| Formula | Space group | Case | Method | Workfunction [eV] |
|---|---|---|---|---|
| ScZrRuGa | P4mm | (110) surface, 11.5 Å film | vdW-DF-cx | 4.2 |
| ZnCu4La5 | P4/mmm | (1 0 1) slab, 7.1 Å slab | r2SCAN+rVV10 | 3.3 |